DFT results

crystal & system & functional & remark & result \\
\hline
fluorinated (-111) facet of m-HfO$_2$ (θ_F = 18.3 nm⁻²) & O atom (bonded to C, and to Hf of the surface) of intact adsorbed HCOOH, 0.76 nm⁻² coverage & HSE06 ΔSCF on r2SCAN+rVV10 geometries & its lab check passed, but had no case like this; the surface is metastable, as it has a lower form; a bond of the surface opens & O 1s XPS binding energy referred to the vacuum level of the surface before adsorption and calibrated to a single measured peak 539.76 eV; O 1s binding energy shift relative to the substrate peak 1.81 eV \\
a-InGaZnO$_4$ (cooling rate 3 K/ps) & O atom (bonded to 2 Ga and 2 Zn; 3.45 Å from the defect) at interstitial H (charge -1; as a hydroxyl; nearest metals Ga at 2.6 Å, Ga at 2.6 Å, Zn at 3.1 Å, Zn at 3.1 Å and Zn at 3.2 Å) & DFT (r2SCAN) & not checked against measurements; a learned potential made the glass; metals trap two of the electrons, and in HSE06 such forms are almost never as stable as charge +1; includes a lasting rearrangement of the glass; without the cell's charged background, about 0.2 eV higher per unit of positive charge; with the core hole its sign may differ & initial-state O 1s core-level shift (CLS) from the mean O binding energy in the defect-free film 0.95 eV; O 1s BE shift (initial state only, same atom, defective minus pristine) 0.11 eV \\
a free-standing (-201) film of 6 cation layers cut from β (C2/m) Ga2O3 & indexed on a 12.2 × 3.0 × 5.8 Å cell, 2×1 cell, with 1 × (O replaced by 2 F) on each face per 45 Å² cell & r2SCAN+rVV10 & not checked against measurements & average cation Bader charge in cation layer 1 from the surface (averaged over both surfaces) 1.97 e; average cation Bader charge in cation layer 2 from the surface (averaged over both surfaces) 1.95 e; average cation Bader charge in cation layer 3 from the surface (averaged over both surfaces) 1.95 e \\
5-atom Ru nanocluster on the CH$_3$-capped Si(111) surface, one CH$_3$ per top Si atom & lowest-lying isomer found, unreacted with the support & rev-vdW-DF2 & the same calculation in r2SCAN+rVV10 missed its lab check & energy per atom relative to the bulk metal 3.34 eV; average energy per atom needed to remove all atoms of the cluster from the surface to vacuum as free atoms 3.82 eV \\
Pca2₁ ZrO$_2$ with 3.12% Ba on cation sites, compensated by vacancies on 1.56% of O sites & ε = 0% (biaxial), (001) film, Zr$_{31}$BaO$_{63}$ SQS supercell, uniform P reversal, spacer and polar layers trading places & DFT (LDA) & not checked against measurements & polarization reversal barrier 53.2 meV per formula unit; energy difference between the reversed and initial states at fixed dopant positions 29.8 meV per formula unit; spontaneous polarization P$_s$ (half the switched charge along c) 51.5 μC/cm2 \\
bimolecular gas-phase exchange CuCl + SiH(CH$_3$)$_3$ → CuH + SiCl(CH$_3$)$_3$ & - & transition-state theory with Eckart tunneling on ωB97M-V//ωB97X-D3(BJ) & not checked against measurements; overstated, as the saddle lies below the reactants; the pair may be trapped as a complex & log10 of the per-collision reaction probability at 100 °C in the high-pressure limit -4.3; log10 of the per-collision reaction probability at 200 °C in the high-pressure limit -4.3; log10 of the per-collision reaction probability at 300 °C in the high-pressure limit -4.3; log10 of the per-collision reaction probability at 400 °C in the high-pressure limit -4.2 \\
β-silicon nitride & Cd on the Si site (Cd$_\text{Si}$), spin-polarized, total moment 1 μB at charge state +1 and 2 μB at charge state 0 & DD-r2SCAN & the spin is unsure & E(+/0) - E$_{VBM}$ 0.40 eV; E$_{CBM}$ - E(+/0) 6.55 eV \\
clean GaN(11-20) surface & reaction Be (adatom) + Ga (top layer) → Be (top layer) + Ga (adatom) (an adatom's exchange into the top layer), 1.14 nm² supercell & r2SCAN+rVV10 & - & ΔZPE‡ -0.03 eV; difference in zero-point energy between products and reactants (products minus reactants) 0.02 eV \\